{"compound": "gas-phase reaction ZnEt2 + H2O → ZnEt(OH) + C2H6", "method": "transition-state theory on ωB97M(2)//PBE0-D3(BJ)", "remark": "not checked against measurements; the barrier from the reactants' complex may be much higher", "log10 of the rate per molecule in s⁻¹ under 100 Pa of the co-reactant (200 °C)": -6.2, "log10 of the rate per molecule in s⁻¹ under 100 Pa of the co-reactant (300 °C)": -4.6, "log10 of the rate per molecule in s⁻¹ under 100 Pa of the co-reactant (400 °C)": -3.5}